{"formula": "SnMg2Tl3Cl9", "sg": "P-3m1", "xc": "r2SCAN+rVV10 shifted to the HSE06 gap", "direct absorption edge (α = 1 μm⁻¹) [eV]": 4.18, "calculated onset energy in excess of the band gap Eg [eV]": 0.29, "direct absorption edge (α = 10 μm⁻¹) [eV]": 4.83, "direct absorption coefficient at 589 nm [per μm]": 0.00, "ideal solar conversion efficiency of a 0.5 micron thick PV cell without phonon-assisted absorption [%]": 0.0}
{"formula": "Ca2SeAt2", "sg": "R-3m", "xc": "r2SCAN+rVV10 shifted to the HSE06 gap", "direct absorption edge (α = 1 μm⁻¹) [eV]": 3.73, "calculated onset energy in excess of the band gap Eg [eV]": 0.46, "direct absorption edge (α = 10 μm⁻¹) [eV]": 4.00, "direct absorption coefficient at 589 nm [per μm]": 0.00, "ideal solar conversion efficiency of a 0.5 micron thick PV cell without phonon-assisted absorption [%]": 0.4}
{"formula": "CdHg2PbF8", "sg": "I-4m2", "xc": "r2SCAN shifted to the HSE06 gap", "direct absorption edge (α = 1 μm⁻¹) [eV]": 4.23, "calculated onset energy in excess of the band gap Eg [eV]": 0.84, "direct absorption edge (α = 10 μm⁻¹) [eV]": 4.23, "direct absorption coefficient at 589 nm [per μm]": 0.00, "ideal solar conversion efficiency of a 0.5 micron thick PV cell without phonon-assisted absorption [%]": 0.0}
{"formula": "KBaPO4", "sg": "Pnma", "xc": "r2SCAN shifted to the HSE06 gap", "direct absorption edge (α = 1 μm⁻¹) [eV]": 7.33, "calculated onset energy in excess of the band gap Eg [eV]": 0.42, "direct absorption edge (α = 10 μm⁻¹) [eV]": 8.14, "direct absorption coefficient at 589 nm [per μm]": 0.00, "ideal solar conversion efficiency of a 0.5 micron thick PV cell without phonon-assisted absorption [%]": 0.0}
{"formula": "VO(OH)2", "sg": "C2/c", "xc": "r2SCAN+U+rVV10 shifted to the HSE06 gap", "direct absorption edge (α = 1 μm⁻¹) [eV]": 3.70, "calculated onset energy in excess of the band gap Eg [eV]": 0.63, "direct absorption edge (α = 10 μm⁻¹) [eV]": 5.63, "direct absorption coefficient at 589 nm [per μm]": 0.00, "ideal solar conversion efficiency of a 0.5 micron thick PV cell without phonon-assisted absorption [%]": 0.7}
{"formula": "NH4HPO3F", "sg": "P-1", "xc": "r2SCAN+rVV10 shifted to the HSE06 gap", "direct absorption edge (α = 1 μm⁻¹) [eV]": 8.27, "calculated onset energy in excess of the band gap Eg [eV]": 0.75, "direct absorption edge (α = 10 μm⁻¹) [eV]": 9.42, "direct absorption coefficient at 589 nm [per μm]": 0.00, "ideal solar conversion efficiency of a 0.5 micron thick PV cell without phonon-assisted absorption [%]": 0.0}
{"formula": "SnK4Sb2F14", "sg": "P-1", "xc": "r2SCAN shifted to the HSE06 gap", "direct absorption edge (α = 1 μm⁻¹) [eV]": 5.89, "calculated onset energy in excess of the band gap Eg [eV]": 0.15, "direct absorption edge (α = 10 μm⁻¹) [eV]": 6.19, "direct absorption coefficient at 589 nm [per μm]": 0.00, "ideal solar conversion efficiency of a 0.5 micron thick PV cell without phonon-assisted absorption [%]": 0.0}
{"formula": "Eu2ClF3", "sg": "P-4m2", "xc": "r2SCAN shifted to the HSE06 gap", "direct absorption edge (α = 1 μm⁻¹) [eV]": 3.57, "calculated onset energy in excess of the band gap Eg [eV]": 0.71, "direct absorption edge (α = 10 μm⁻¹) [eV]": 3.76, "direct absorption coefficient at 589 nm [per μm]": 0.00, "ideal solar conversion efficiency of a 0.5 micron thick PV cell without phonon-assisted absorption [%]": 1.7}
{"formula": "Gd2GeB2O8", "sg": "Pbcn", "xc": "r2SCAN shifted to the HSE06 gap", "direct absorption edge (α = 1 μm⁻¹) [eV]": 6.70, "calculated onset energy in excess of the band gap Eg [eV]": 0.03, "direct absorption edge (α = 10 μm⁻¹) [eV]": 6.85, "direct absorption coefficient at 589 nm [per μm]": 0.00, "ideal solar conversion efficiency of a 0.5 micron thick PV cell without phonon-assisted absorption [%]": 0.0}
{"formula": "C11H21N2O5P", "sg": "P21", "xc": "r2SCAN+rVV10 shifted to the HSE06 gap", "direct absorption edge (α = 1 μm⁻¹) [eV]": 5.44, "calculated onset energy in excess of the band gap Eg [eV]": 0.04, "direct absorption edge (α = 10 μm⁻¹) [eV]": 5.44, "direct absorption coefficient at 589 nm [per μm]": 0.00, "ideal solar conversion efficiency of a 0.5 micron thick PV cell without phonon-assisted absorption [%]": 0.0}
{"formula": "AmCr2LaO6", "sg": "Pmc21", "xc": "r2SCAN+U shifted to the HSE06 gap", "direct absorption edge (α = 1 μm⁻¹) [eV]": 3.13, "calculated onset energy in excess of the band gap Eg [eV]": 0.04, "direct absorption edge (α = 10 μm⁻¹) [eV]": 3.25, "direct absorption coefficient at 589 nm [per μm]": 0.00, "ideal solar conversion efficiency of a 0.5 micron thick PV cell without phonon-assisted absorption [%]": 3.0}
{"formula": "La2Si2O7", "sg": "P1", "xc": "r2SCAN shifted to the HSE06 gap", "direct absorption edge (α = 1 μm⁻¹) [eV]": 6.36, "calculated onset energy in excess of the band gap Eg [eV]": 0.20, "direct absorption edge (α = 10 μm⁻¹) [eV]": 6.85, "direct absorption coefficient at 589 nm [per μm]": 0.00, "ideal solar conversion efficiency of a 0.5 micron thick PV cell without phonon-assisted absorption [%]": 0.0}
{"formula": "C11H12BrClN2O2", "sg": "P-1", "xc": "r2SCAN+rVV10 shifted to the HSE06 gap", "direct absorption edge (α = 1 μm⁻¹) [eV]": 3.97, "calculated onset energy in excess of the band gap Eg [eV]": 0.11, "direct absorption edge (α = 10 μm⁻¹) [eV]": 4.06, "direct absorption coefficient at 589 nm [per μm]": 0.00, "ideal solar conversion efficiency of a 0.5 micron thick PV cell without phonon-assisted absorption [%]": 0.1}
{"formula": "BiLiB2O5", "sg": "C2/c", "xc": "r2SCAN shifted to the HSE06 gap", "direct absorption edge (α = 1 μm⁻¹) [eV]": 5.21, "calculated onset energy in excess of the band gap Eg [eV]": 0.40, "direct absorption edge (α = 10 μm⁻¹) [eV]": 5.65, "direct absorption coefficient at 589 nm [per μm]": 0.00, "ideal solar conversion efficiency of a 0.5 micron thick PV cell without phonon-assisted absorption [%]": 0.0}
{"formula": "A-type Ho2O3", "xc": "r2SCAN shifted to the HSE06 gap", "remark": "4f levels left out", "direct absorption edge (α = 1 μm⁻¹) [eV]": 5.97, "calculated onset energy in excess of the band gap Eg [eV]": 0.14, "direct absorption edge (α = 10 μm⁻¹) [eV]": 6.33, "direct absorption coefficient at 589 nm [per μm]": 0.00, "ideal solar conversion efficiency of a 0.5 micron thick PV cell without phonon-assisted absorption [%]": 0.0}
{"formula": "GdCaNaF6", "sg": "P3", "xc": "r2SCAN shifted to the HSE06 gap", "direct absorption edge (α = 1 μm⁻¹) [eV]": 9.82, "calculated onset energy in excess of the band gap Eg [eV]": 0.04, "direct absorption edge (α = 10 μm⁻¹) [eV]": 10.21, "direct absorption coefficient at 589 nm [per μm]": 0.00, "ideal solar conversion efficiency of a 0.5 micron thick PV cell without phonon-assisted absorption [%]": 0.0}
{"formula": "AlInTl2F6", "sg": "R-3", "xc": "r2SCAN shifted to the HSE06 gap", "direct absorption edge (α = 1 μm⁻¹) [eV]": 4.04, "calculated onset energy in excess of the band gap Eg [eV]": 0.43, "direct absorption edge (α = 10 μm⁻¹) [eV]": 4.14, "direct absorption coefficient at 589 nm [per μm]": 0.00, "ideal solar conversion efficiency of a 0.5 micron thick PV cell without phonon-assisted absorption [%]": 0.0}
{"formula": "LiB2AsO6", "sg": "R-3", "xc": "r2SCAN shifted to the HSE06 gap", "direct absorption edge (α = 1 μm⁻¹) [eV]": 5.94, "calculated onset energy in excess of the band gap Eg [eV]": 0.22, "direct absorption edge (α = 10 μm⁻¹) [eV]": 6.81, "direct absorption coefficient at 589 nm [per μm]": 0.00, "ideal solar conversion efficiency of a 0.5 micron thick PV cell without phonon-assisted absorption [%]": 0.0}
{"formula": "BaVP2O8", "sg": "C2/m", "xc": "r2SCAN+U shifted to the HSE06 gap", "direct absorption edge (α = 1 μm⁻¹) [eV]": 3.22, "calculated onset energy in excess of the band gap Eg [eV]": 0.14, "direct absorption edge (α = 10 μm⁻¹) [eV]": 4.23, "direct absorption coefficient at 589 nm [per μm]": 0.00, "ideal solar conversion efficiency of a 0.5 micron thick PV cell without phonon-assisted absorption [%]": 0.9}
{"formula": "C17H13N3O", "sg": "P-1", "xc": "r2SCAN+rVV10 shifted to the HSE06 gap", "direct absorption edge (α = 1 μm⁻¹) [eV]": 3.22, "calculated onset energy in excess of the band gap Eg [eV]": 0.07, "direct absorption edge (α = 10 μm⁻¹) [eV]": 3.98, "direct absorption coefficient at 589 nm [per μm]": 0.00, "ideal solar conversion efficiency of a 0.5 micron thick PV cell without phonon-assisted absorption [%]": 1.7}
{"formula": "LiTiP2O7", "sg": "P21", "xc": "r2SCAN+U shifted to the HSE06 gap", "direct absorption edge (α = 1 μm⁻¹) [eV]": 3.41, "calculated onset energy in excess of the band gap Eg [eV]": 0.23, "direct absorption edge (α = 10 μm⁻¹) [eV]": 5.95, "direct absorption coefficient at 589 nm [per μm]": 0.00, "ideal solar conversion efficiency of a 0.5 micron thick PV cell without phonon-assisted absorption [%]": 0.8}
{"formula": "K2Mn2C12O12·2H2O", "sg": "P21/c", "xc": "r2SCAN+rVV10 shifted to the HSE06 gap", "direct absorption edge (α = 1 μm⁻¹) [eV]": 3.29, "calculated onset energy in excess of the band gap Eg [eV]": 0.01, "direct absorption edge (α = 10 μm⁻¹) [eV]": 3.32, "direct absorption coefficient at 589 nm [per μm]": 0.00, "ideal solar conversion efficiency of a 0.5 micron thick PV cell without phonon-assisted absorption [%]": 1.0}
{"formula": "MnAgTlBr4", "sg": "P21/m", "xc": "r2SCAN+U+rVV10 shifted to the HSE06 gap", "direct absorption edge (α = 1 μm⁻¹) [eV]": 4.18, "calculated onset energy in excess of the band gap Eg [eV]": 0.32, "direct absorption edge (α = 10 μm⁻¹) [eV]": 4.58, "direct absorption coefficient at 589 nm [per μm]": 0.00, "ideal solar conversion efficiency of a 0.5 micron thick PV cell without phonon-assisted absorption [%]": 0.0}
{"formula": "Ca4MgF10", "sg": "I4/m", "xc": "r2SCAN shifted to the HSE06 gap", "direct absorption edge (α = 1 μm⁻¹) [eV]": 9.49, "calculated onset energy in excess of the band gap Eg [eV]": 0.35, "direct absorption edge (α = 10 μm⁻¹) [eV]": 9.93, "direct absorption coefficient at 589 nm [per μm]": 0.00, "ideal solar conversion efficiency of a 0.5 micron thick PV cell without phonon-assisted absorption [%]": 0.0}